Calculated properties

crystal, symmetry, system, method, remark, result, experiment
K2NiTe2, "Immm, #71", -, HSE06 hybrid DFT, -, calculated band gap 1.28 eV, -
As2Hf3, "Pnma, #62", -, r2SCAN meta-GGA, -, bulk modulus 143 GPa, -
Al8C3N4, "R3m, #160", -, HSE06 hybrid DFT, -, calculated least direct gap 2.04 eV, -
AlGaRh2(211) slab, "Fm-3m, #225", -, r2SCAN meta-GGA, -, work function 4.51 eV, -
HfN2Ti2, "Immm, #71", -, r2SCAN meta-GGA, -, density 8.16 g/cm³; energy above competing phases -17 meV/atom; cohesive energy 6.74 eV/atom; states at Fermi level 0.40 per eV per atom, -
CuI4La, "P4/nbm, #125", -, r2SCAN+D4, -, net moment 0.00 μB per atom, -
Ti2C (dititanium carbide), "P-3m1, #164", -, r2SCAN meta-GGA, -, density 4.49 g/cm³; energy above competing phases 53 meV/atom; cohesive energy 6.36 eV/atom; states at Fermi level 0.58 per eV per atom, -
AuC2Ta3, "P63/mmc, #194", -, GGA-PBEsol, -, density 15.78 g/cm³; energy above competing phases 38 meV/atom; states at Fermi level 0.35 per eV per atom, -
CeLa2O10Ti2Y, "Pm, #6", -, r2SCAN meta-GGA, -, energy of formation -3.66 eV per atom, -
Lu5MgHf2N8, C2/m, -, OFR2, -, volume 12.3 Å³ per atom, -
AlGaGeRu2, "I41/amd, #141", -, r2SCAN meta-GGA, -, bulk modulus 199 GPa, -
Cl8In2V3, "P63/mmc, #194", -, r2SCAN+rVV10, -, energy of formation -1.49 eV per atom, -
Os10Sc5Ta3Zr2, "C2/m, #12", -, r2SCAN meta-GGA, -, density 14.42 g/cm³; energy above competing phases -3 meV/atom; cohesive energy 7.43 eV/atom; states at Fermi level 0.21 per eV per atom, -
rhombohedral boron monosulfide, -, -, vdW-DF-cx, -, energy of formation -0.47 eV per atom, -
Ca2ClKSb2Te2Y2Zr, "P4/nmm, #129", -, DFT-LDA, -, bulk modulus 51 GPa, -
AgBa2O8P2, "C2/m, #12", -, r2SCAN meta-GGA, -, bulk modulus 62 GPa, -
Hf3O8Zr, "P-1, #2", -, "r2SCAN, of the electrons alone, at long wavelengths", -, birefringence 0.087; refractive index 2.150, -
Al15AsCu16S16Te16, "P1, #1", no spin, B3LYP, -, energy of formation -0.76 eV per atom, -
O7Ti2W, "C2/m, #12", -, r2SCAN+U, -, volume 12.7 Å³ per atom, -
GeSe2Sn, "R3m, #160", -, r2SCAN+rVV10, -, bulk modulus 38 GPa, -
Ge3Ni4Si(011) slab, "P21/m, #11", no spin, r2SCAN+rVV10, -, surface energy 1.87 J/m², -
Y2AlThN4H, I4/mcm, -, HSE06 hybrid DFT, -, calculated band gap 3.07 eV, -
O18Ru5Sr6, "P21/c, #14", -, r2SCAN meta-GGA, the magnetic order is undecided, net moment 0.00 μB per atom, -
C5Ta4W, "I4/m, #87", interstitial H (H_i), r2SCAN meta-GGA, -, binding energy of one added H atom -1.80 eV; volume that one added H atom takes up 6.7 Å³; change of the cell's net moment with one H atom added 0.00 μB, -
NiPt2Ta, "Pmmn, #59", -, r2SCAN meta-GGA, -, bulk modulus 271 GPa, -
CaHfO4Rb2(100) slab, "P2/c, #13", -, r2SCAN+rVV10, -, semilocal ionisation energy 1.39 eV; semilocal electron affinity -2.78 eV, -
GeNbSb, "P4/nmm, #129", -, r2SCAN meta-GGA, -, density 8.31 g/cm³; energy above competing phases -47 meV/atom; cohesive energy 4.66 eV/atom; states at Fermi level 0.23 per eV per atom, -
SbAs3O9, P21/c, (10-2) surface, r2SCAN meta-GGA, -, surface energy 0.38 J/m², -
AlCo2GeTa2, "P-4m2, #115", -, r2SCAN meta-GGA, -, volume 15.4 Å³ per atom, -
columbite ferrous niobate, -, -, r2SCAN meta-GGA, -, calculated band gap 0.33 eV, "optical gap = 2.08 eV (columbite, Fe2+ to Nb5+ charge-transfer transition)"
Cu4Mg4NiO9(80-1) slab, "C2/m, #12", -, r2SCAN meta-GGA, -, ionization potential 4.85 eV, -
Al3Mo4O20U, "P-1, #2", -, r2SCAN+U, the magnetic order is undecided, largest atomic moment 0.71 μB; magnetisation 0.03 T; lead of parallel spins over the best other order 0.0 meV per magnetic atom, -